We ran r2SCAN+rVV10 on the AbA BaB AbA BaB polytype of 4-layer WS2 (sites lettered from the bottom, anions in capitals) and found that its spacing between the facing atomic planes of layers 1 and 2 (from the bottom) is 3.133 Å, its spacing between the facing atomic planes of layers 2 and 3 (from the bottom) is 3.126 Å and its spacing between the facing atomic planes of layers 3 and 4 (from the bottom) is 3.133 Å. When a stack of α-In2Se3-type Ga2Se3 (fourfold side down), α-In2Se3-type Ga2Se3 (fourfold side up) and α-In2Se3-type Ga2Se3 (fourfold side up) (bottom to top) in AbBcA BaCcB CbAaC stacking (sites lettered from the bottom, anions in capitals) is calculated with DFT (LDA) (remark: not checked against measurements; rough, as the gap is nearly or fully closed), the spacing between the facing atomic planes of layers 1 and 2 (from the bottom) is 2.970 Å and the spacing between the facing atomic planes of layers 2 and 3 (from the bottom) is 3.086 Å. We ran optB86b-vdW on a 4-layer MoS2 slab with stacking order AbA-CaC-AbA-BcB (sites lettered from the bottom, anions in capitals) (remark: not checked against measurements) and found that its spacing between the facing atomic planes of layers 1 and 2 (from the bottom) is 3.037 Å, its spacing between the facing atomic planes of layers 2 and 3 (from the bottom) is 3.036 Å and its spacing between the facing atomic planes of layers 3 and 4 (from the bottom) is 3.037 Å. We ran r2SCAN+rVV10 on a 5-layer stack of BN in Ab Bc Ca Ac Ba stacking (sites lettered from the bottom, anions in capitals) and found that its spacing between the facing atomic planes of layers 1 and 2 (from the bottom) is 3.277 Å, its spacing between the facing atomic planes of layers 2 and 3 (from the bottom) is 3.265 Å, its spacing between the facing atomic planes of layers 3 and 4 (from the bottom) is 3.276 Å and its spacing between the facing atomic planes of layers 4 and 5 (from the bottom) is 3.278 Å. We ran optB86b-vdW on a vertical heterostructure of two MoSe2 layers beneath one WSe2 layer, arranged AbA BaB AcA from the bottom up (sites lettered from the bottom, anions in capitals, strained to a common lattice) (remark: not checked against measurements) and found that its spacing between the facing atomic planes of layers 1 and 2 (from the bottom) is 3.172 Å and its spacing between the facing atomic planes of layers 2 and 3 (from the bottom) is 3.186 Å. We ran DFT (LDA) on a 5-layer stack of WSe2 in AbA CaC AcA CaC AcA stacking (sites lettered from the bottom, anions in capitals) (remark: not checked against measurements) and found that its spacing between the facing atomic planes of layers 1 and 2 (from the bottom) is 3.084 Å, its spacing between the facing atomic planes of layers 2 and 3 (from the bottom) is 3.075 Å, its spacing between the facing atomic planes of layers 3 and 4 (from the bottom) is 3.075 Å and its spacing between the facing atomic planes of layers 4 and 5 (from the bottom) is 3.067 Å. We ran DFT (LDA) on a 5-layer stack of H-MoTe2 in AbA BcB CaC AbA BcB stacking (sites lettered from the bottom, anions in capitals) (remark: not checked against measurements) and found that its spacing between the facing atomic planes of layers 1 and 2 (from the bottom) is 3.330 Å, its spacing between the facing atomic planes of layers 2 and 3 (from the bottom) is 3.339 Å, its spacing between the facing atomic planes of layers 3 and 4 (from the bottom) is 3.339 Å and its spacing between the facing atomic planes of layers 4 and 5 (from the bottom) is 3.331 Å. When a MoS2/WS2/WS2 van der Waals heterostructure (bottom/middle/top) in the AbA/CaC/AcA configuration (sites lettered from the bottom, anions in capitals, strained to a common lattice) is calculated with optB86b-vdW (remark: not checked against measurements), the spacing between the facing atomic planes of layers 1 and 2 (from the bottom) is 3.051 Å and the spacing between the facing atomic planes of layers 2 and 3 (from the bottom) is 3.077 Å. We ran rev-vdW-DF2 on a stack of α-In2Se3 (fourfold side down), α-In2Se3 (fourfold side down) and α-In2Se3 (fourfold side up) (bottom to top) in AbBcA BcCaB CbAaC stacking (sites lettered from the bottom, anions in capitals) (remark: not checked against measurements; rough, as the gap is nearly or fully closed) and found that its spacing between the facing atomic planes of layers 1 and 2 (from the bottom) is 2.908 Å and its spacing between the facing atomic planes of layers 2 and 3 (from the bottom) is 2.913 Å. When a 4-layer stack of InSe in AbbA BccB CbbC BaaB stacking (sites lettered from the bottom, anions in capitals) is calculated with rev-vdW-DF2 (remark: not checked against measurements), the spacing between the facing atomic planes of layers 1 and 2 (from the bottom) is 3.003 Å, the spacing between the facing atomic planes of layers 2 and 3 (from the bottom) is 3.073 Å and the spacing between the facing atomic planes of layers 3 and 4 (from the bottom) is 3.005 Å. When a 3-layer stack of GaSe in AbbA BccB CbbC stacking (sites lettered from the bottom, anions in capitals) is calculated with r2SCAN+rVV10, the spacing between the facing atomic planes of layers 1 and 2 (from the bottom) is 3.296 Å and the spacing between the facing atomic planes of layers 2 and 3 (from the bottom) is 3.328 Å.